First-principles data

We ran GGA-PBEsol on SnTi2O6 (#162) and found that its bulk modulus is 210 GPa.
We ran PET-MAD-S 1.6 (machine-learned potential) on CuZnTeF (#129) and found that its wavenumber of the lowest-lying optical phonon at the Brillouin zone centre (negative if imaginary) is -43.53 cm⁻¹.
We ran HSE on TaSi4C5 (#8) and found that its density of states within about 0.2 eV of the Fermi energy is 0.105 states/eV per atom.
When Sc2SbSe (#187) is calculated with r²SCAN, the ΔE_f is -1.47 eV per atom.
We ran MS-PBEl on ordered Mg0.25Cd0.75Te (#38) and found that its ΔE_f is -0.58 eV per atom.
We ran WC on MgS (#186) and found that its calculated smallest valence-to-conduction band gap at the same k-point is 3.301 eV.
We ran HSE06+D3(BJ) on PtZrS3Te (#156) and found that its calculated smallest valence-to-conduction band gap at the same k-point is 0.871 eV.
We ran mBEEF on In2AuAgTe4 (#42) and found that its ΔE_f is -0.36 eV per atom.
When Li2B (#166) is calculated with r²SCAN, the ab-plane electron-phonon resistivity at 300 K is 9.237 μΩ·cm, the ρ_c (phonon-limited, 300 K) is 40.85 μΩ·cm, the electron-phonon coupling parameter is 0.371 and the electron mean free path at 300 K is 12.21 nm.
When BiLiRb2 (#63) ((001) plane strained biaxially by +1%) is calculated with DFT-LDA, the calculated smallest valence-to-conduction band gap at the same k-point is 0.581 eV.
We ran r²SCAN on Sc2ZnSeS3 (#8) (fixed ZnGa2SeS3 cell) and found that its static dielectric constant is 9.4.
When rhombohedral Al4C3 is calculated with HSE, the wavenumber of the lowest-lying optical phonon at the Brillouin zone centre (negative if imaginary) is 177.8 cm⁻¹.